DFT results

When tetragonal Np2O2Te (I4/mmm, no. 139) is calculated with DFT (PBE), the maximum magnetic moment on an individual atom is 3.23 μ_B, the saturation magnetization is 0.95 T, the absolute value of the spin polarization at EF is 100 % and the ferromagnetic stabilization energy relative to the lowest competing magnetic order is 52 meV per magnetic atom.